La3Mg3Al8 (#71) by r²SCAN → enthalpy of formation -0.38 eV atom⁻¹
Rh3Ir2 (P21/m) by r²SCAN → enthalpy of formation -0.02 eV atom⁻¹
SrAgInSn2 (#119) by r²SCAN → enthalpy of formation -0.34 eV atom⁻¹
PdGaAl2 (#11) by r²SCAN → enthalpy of formation -0.39 eV atom⁻¹
SrMg3(P2O7)2 (P21/c) by r²SCAN → enthalpy of formation -2.85 eV atom⁻¹
Y2MgNi4Ga3 (P-4m2) by r²SCAN → enthalpy of formation -0.50 eV atom⁻¹
La2PtZn2 (#12) by r²SCAN → enthalpy of formation -0.69 eV atom⁻¹
Ca4Au2Ge (#166) by r²SCAN → enthalpy of formation -0.71 eV atom⁻¹
Ce2Te4O11 (#15) by r²SCAN+U → enthalpy of formation -2.07 eV atom⁻¹
Mn3CoPd12 (#123) by r²SCAN → enthalpy of formation -0.27 eV atom⁻¹
Ag2ICl6 (#15) by r²SCAN+rVV10 → enthalpy of formation -0.47 eV atom⁻¹
Tl2CdSnO6 (#146) by r²SCAN → enthalpy of formation -1.19 eV atom⁻¹
K5TcO4Cl2 (#38) by r²SCAN → enthalpy of formation -1.86 eV atom⁻¹
NaLaHgF6 (#143) by r²SCAN → enthalpy of formation -3.20 eV atom⁻¹
Y2CoGeO6 (#14) by r²SCAN+U → enthalpy of formation -2.86 eV atom⁻¹
LaRe4GeSi (#38) by r²SCAN → enthalpy of formation -0.41 eV atom⁻¹
CeScO3Cl (#12) by r²SCAN → enthalpy of formation -3.46 eV atom⁻¹
ZrTi2Pt9 (#123) by r²SCAN → enthalpy of formation -0.97 eV atom⁻¹
AgInUTe3 (#63) by r²SCAN+rVV10 → enthalpy of formation -0.59 eV atom⁻¹
LaMgCdGe2 (#119) by r²SCAN → enthalpy of formation -0.55 eV atom⁻¹
NaScPo2 (R-3m) by r²SCAN+rVV10 → enthalpy of formation -1.12 eV atom⁻¹
Tl2MgCr3F12 (#166) by r²SCAN+U → enthalpy of formation -2.90 eV atom⁻¹
RbAuF6 (#166) by r²SCAN → enthalpy of formation -1.70 eV atom⁻¹
Y3Ag2Ga (#164) by r²SCAN → enthalpy of formation -0.45 eV atom⁻¹